First-principles data

| crystal | system | theory | remark | log10(rate/s⁻¹) per free site from the gas at 1 Torr, 300 °C | log10(rate/s⁻¹) per free site from the gas at 1 Torr, 400 °C | lg(k/s⁻¹), adsorbed state → TS, at 100 °C | lg(k/s⁻¹), adsorbed state → TS, at 200 °C | lg(k/s⁻¹), adsorbed state → TS, at 300 °C | lg(k/s⁻¹), adsorbed state → TS, at 400 °C |
|---|---|---|---|---|---|---|---|---|---|
| hydroxylated (101) surface of α-cristobalite SiO₂, 4.9 OH nm⁻², all single silanols | reaction O-WCl3(OH)* + H2O → O-WCl2(OH)2* + HCl (co-reactant's ligand exchange; following O-H* + WCl5 → O-WCl4* + HCl and then O-WCl4* + H2O → O-WCl3(OH)* + HCl; the grafted W is bonded to one O and one OH of the surface), A = 1.63 nm² per surface cell | transition-state theory on r2SCAN+rVV10 | this method missed its lab check on barriers; a higher saddle may lie on the way; a lower path may exist; the products lie above the transition state | 3.2 | 3.1 | -1.2 | 1.6 | 3.5 | 4.8 |